First-principles data

| Compound | Space group | Functional | Magnetic moment per atom [Bohr magnetons per atom] |
|---|---|---|---|
| BaIr₃P₂ | P6/mmm, no. 191 | r²SCAN | 0.00 |